## GdInO₃ (P3̄m1), m/n superlattice, m = 2, n = 2
DFT-PBEsol results
largest spin moment on one atom: 6.771 μB